Computed values

amorphous HfO₂ with 6.7 OH/nm², reaction O-[C3H9Si]* + Y(MeCp)3 → O-Y(MeCp)2* + [C3H9Si]MeCp (Y(MeCp)3 = tris(methylcyclopentadienyl)yttrium) at a full inhibitor layer of (dimethylamino)trimethylsilane (bound by SiMe3(NMe2) + H* → SiC3H9* + C2H7N; 2.5 per nm²), less one molecule per cell,, 1.19 nm² periodic slab, gas held at 10 Pa
functional: transition-state theory on optB88-vdW//r²SCAN+rVV10
remark: not checked against measurements; a higher saddle may lie on the way; a spectator ligand has slipped on or left its metal; one patch of a glass that a learned potential made; with estimated vibrations
log10 of the rate constant from the adsorbed state in s⁻¹ at 250 °C: -22.0